Simulation summary

compound  symmetry  functional  total magnetic moment per atom [μ_B/atom]
Ba2MgBiSb  Pmc21  DFT-HSE06  0.00
intermetallic Mg7Ag  P4/mmm  DFT-r2SCAN  0.00